DFT results

Within HSE06, BaBiSbO6 [No. 149] (remark: doubtful: it includes the strain energy of another functional's geometry) is found to have a formation energy referenced to the P-31m phases of BaSb2O6 and BaBi2O6 of 3.612 meV atom⁻¹. anti-ThCr2Si2-type Gd2BiO2 (biaxial ε∥ = +2%, (001) plane) was studied in PBEsol, where its (001) out-of-plane strain equals -1.409 %. Within PBEsol, In2Al2P3As [No. 160] (remark: without LO-TO splitting) is found to have an ω_max(Γ) of 435 cm^-1. Within PBEsol, MgCdSe2 [R3m] is found to have a frequency of the lowest Γ-point optical mode (negative values denote imaginary frequencies) of 43.58 cm^-1. Within MACE-MPA-0 (machine-learned potential), Sc6CoNi3Zn2 [No. 107] (biaxial ε∥ = +0.8%, (001) plane) is found to have an average volume per atom of 17 A^3/atom. O1-NiO2 was studied in r2SCAN+D3(BJ) (remark: without LO-TO splitting), where its ω_max(Γ) equals 683 cm^-1. chalcopyrite AgInS2 [I-42d] (+2% uniaxial strain along [100]) was studied in PBEsol (remark: without LO-TO splitting), where its ω_max(Γ) equals 311 cm^-1. ZrRuCuZn [No. 47] was studied in r2SCAN+rVV10, where its DOS near EF (about ±0.2 eV) equals 0.640 states/eV per atom and its ⟨vF⟩ equals 3.939 10⁵ m/s.